Q: What does LDA give for the Va_O× defect (site 4 of 4) in CdSn5O6 (No. 25) (24-atom cell) (remark: doubtful: this method may have relaxed the cell to another structure than the given one)?
A: The electronic DOS in a window of about ±0.4 eV centered on the Fermi energy is 0.156 states/eV per atom.

Task: estimate the PET-OMAD-S (machine-learned potential) result for a (0 0 1)-oriented surface of reidite (ZrSiO4) (7.8 Å film).
Answer: surface formation energy 1.05 J/m^2

Task: estimate the r2SCAN result for Hf2CN (No. 123).
Answer: electronic DOS in a window of about ±0.4 eV centered on the Fermi energy 0.201 states/eV per atom

Task: estimate the PW91 result for ordered Sn0.25Si0.125Ge0.625 (No. 156) (remark: doubtful: it includes the strain energy of another functional's geometry).
Answer: formation energy per atom 0.08 eV per atom

Q: What does SevenNet-0 (machine-learned potential) give for ScGaAl2SiO8 (No. 8) (remark: doubtful: the cell and its end members may not have kept one structure)?
A: The energy relative to the composition-weighted average of Ga2Al2SiO8 and Sc2Al2SiO8 in their Cm forms is 39.63 meV/atom.

Task: estimate the PBEsol result for Sc2AlN3 (No. 63) (remark: doubtful: the gap is so narrow that the bands may be inverted).
Answer: average electron effective mass 0.23 m_0

Task: estimate the r2SCAN result for the (0001) surface of corundum-type Ti2O3 (R-3c) (9.3 Å film).
Answer: electronic DOS in a window of about ±0.2 eV centered on the Fermi energy 1.032 states/eV per atom

Q: What does SevenNet-l3i5 (machine-learned potential) give for ordered Sr0.25Ca0.75O (No. 166)?
A: The K0 is 96 GPa.